First-principles data

0.7 O per nm² adsorbed on fully H-capped Ge(110) (one H on every topmost Ge) (in-plane supercell area: 1.36 nm2) was studied in RPBE//r²SCAN+rVV10 (remark: r2SCAN+rVV10 missed its lab check on level shifts), where its change in vacuum level on surface modification, aligned to the potential in the slab interior equals 0.15 eV. Within rev-vdW-DF2//r²SCAN+rVV10, HBr/SnO2(110) (rutile, 0.8 molecules nm⁻² adsorbed on the clean surface) (in-plane supercell area: 1.29 nm2) (remark: sensitive to the slab's thickness) is found to have a change in vacuum level on surface modification, aligned to the potential in the slab interior of -0.05 eV. Within RPBE//r²SCAN+rVV10, a rearranged form of amorphous Al2O3 with F, after replacing 3.6 O per nm² by 2 F each (1.11 nm² cell) (remark: a rebuilt layer, which a real surface needn't reach; one patch of a glass that a learned potential made) is found to have a change in vacuum level on surface modification, aligned to the potential in the slab interior of -0.24 eV. a restructured form of adsorbate-free β-Si3N4(0001) with 5.3 nm⁻² substitution sites, each 2 N → 3 O (in-plane supercell area: 1.50 nm2) was studied in r²SCAN+rVV10 (remark: a rebuilt layer, which a real surface needn't reach; the slab may be too thin), where its change in vacuum level on surface modification, aligned to the potential in the slab interior equals 0.30 eV. the 4H-SiC(000-1) surface with every top-layer C capped by one H, after 3.1 H per nm² are exchanged for Cl (in-plane supercell area: 0.98 nm2) was studied in r²SCAN+rVV10 (remark: on the hexagonally stacked one of this polytype's two terraces; this method missed its lab check on level shifts), where its change in vacuum level on surface modification, aligned to the potential in the slab interior equals 1.27 eV. a rearranged form of amorphous SiO2 with free OH, after adsorbing 0.7 HF per nm² (1.45 nm² cell) was studied in RPBE//r²SCAN+rVV10 (remark: a rebuilt layer, which a real surface needn't reach; one patch of a glass that a learned potential made), where its change in vacuum level on surface modification, aligned to the potential in the slab interior equals 0.08 eV. Within RPBE//r²SCAN+rVV10, GaN(10-10) with 6.1 × 10¹⁴ OH cm⁻² replaced by Cl, starting from one OH per top Ga and one H per top N (in-plane supercell area: 0.99 nm2) is found to have a change in vacuum level on surface modification, aligned to the potential in the slab interior of 1.22 eV. Within r²SCAN+rVV10, the GaAs(110) surface carrying 8.9 adsorbed fluorine atoms per nm², with no adsorbates beforehand (in-plane supercell area: 1.35 nm2) (remark: a rebuilt layer, which a real surface needn't reach; this method missed its lab check on level shifts) is found to have a change in vacuum level on surface modification, aligned to the potential in the slab interior of 1.29 eV. S-substituted bixbyite Y2O3(111) (6.2 O per nm² replaced by S, starting from the bare surface) (in-plane supercell area: 1.94 nm2) was studied in rev-vdW-DF2//r²SCAN+rVV10 (remark: a rebuilt layer, which a real surface needn't reach), where its change in vacuum level on surface modification, aligned to the potential in the slab interior equals 1.91 eV. Within r²SCAN+rVV10, initially bare Si(111), with adatoms and rest atoms (2×2), after adsorbing 2.6 F per nm² (1.53 nm² cell) (remark: a rebuilt layer, which a real surface needn't reach; this method missed its lab check on level shifts) is found to have a change in vacuum level on surface modification, aligned to the potential in the slab interior of 0.40 eV. Br-substituted rutile TiO2(110) (initially bare, 5.2 O/nm² replaced, 2 Br per O) (in-plane supercell area: 1.15 nm2) was studied in r²SCAN+rVV10 (remark: a rebuilt layer, which a real surface needn't reach; sensitive to the slab's thickness), where its change in vacuum level on surface modification, aligned to the potential in the slab interior equals 0.93 eV. initially bare AlN(10-10), after adsorbing 8.6 Cl per nm² (0.93 nm² cell) was studied in r²SCAN+rVV10 (remark: a rebuilt layer, which a real surface needn't reach), where its change in vacuum level on surface modification, aligned to the potential in the slab interior equals 1.76 eV.